DFT results

With r2SCAN+rVV10, we obtain for GeSi2S6 (C2/c) a total magnetic moment per atom of 0.00 Bohr magnetons per atom. Calculations on Na2Ga4O7 (11-20) (P-31m) with r2SCAN+rVV10 yield a γ_surf of 1.27 J m-2.